substitutional P on the Rh site 3.3 Å below the Si-terminated (011) surface of MnP-type RhSi, axes b < a < c; rev-vdW-DF2 (remark: this method missed its lab check on pure metals; a whole plane shifted sideways, so it may depend on the slab's size); substitution energy (P taken from gaseous PH3 minus 3/2 H2, Rh returned to solid Rh) 2.38 eV
Ti in place of one Ir atom 2.2 Å below the stepped Ir(211) surface; rev-vdW-DF2 (remark: this method missed its lab check on pure metals); substitution energy (Ti taken from solid Ti, Ir returned to solid Ir) -3.02 eV; segregation energy (from the like site 4.6 Å deep, negative if this site is favored) -0.50 eV
As in place of one Al atom 5.8 Å below the Al-terminated RuAl(100) surface; BEEF-vdW on rescaled rev-vdW-DF2 geometries (remark: the same calculation in rev-vdW-DF2 missed its lab check on pure metals); substitution energy (As taken from gaseous AsH3 minus 3/2 H2, Al returned to solid Al) -0.01 eV
Mo_Pt defect 4.6 Å below the Pt(111) surface; BEEF-vdW on rescaled rev-vdW-DF2 geometries (remark: the same calculation in rev-vdW-DF2 missed its lab check on pure metals); substitution energy (Mo taken from solid Mo, Pt returned to solid Pt) -1.67 eV